Computed values

* bixbyite In$_2$O$_3$, N$_{O}$-Mo$_{In}$ pair, charge +1, spin 1/2, on the In site with 6 O at a mean 2.19 Å, about C1 symmetry, nucleus: In with 6 O at 2.17 to 2.25 Å, 3.44 Å from the atom with the most spin: r2SCAN on HSE06 geometries indium-115 quadrupole coupling constant eQV_zz/h 164 MHz, local spin population from Voronoi analysis 0.002 electrons
* GaN, In$_{Ga}$-Ca$_{Ga}$ pair, charge +1, spin 1, about Cs symmetry, nucleus: In with 4 N at 2.08 to 2.12 Å, part of the defect, 4.83 Å from the atom with the most spin: r2SCAN on HSE06 geometries indium-115 quadrupole coupling constant eQV_zz/h -71.0 MHz, local spin population from Voronoi analysis 0.000 electrons
* InGaZnO$_4$ [#10], W$_{In}$-Mg$_{Zn}$ pair, Ga and Zn ordered in rows, charge +2, spin 1/2, on the In site with 6 O at a mean 2.19 Å, about C1 symmetry, nucleus: In with 6 O at 2.13 to 2.29 Å, 3.35 Å from the atom with the most spin, mean of 2 alike: HSE06 (remark: sensitive to the k-mesh) indium-115 quadrupole coupling constant eQV_zz/h 166 MHz, asymmetry parameter of the electric-field-gradient (EFG) tensor 0.44, local spin population from Voronoi analysis 0.016 electrons, integrated s spin density inside the atomic PAW sphere 0.013 electrons, local p-channel spin population (PAW-sphere projection) 0.005 electrons, N$_d$↑ − N$_d$↓ in the atom's PAW sphere 0.001 electrons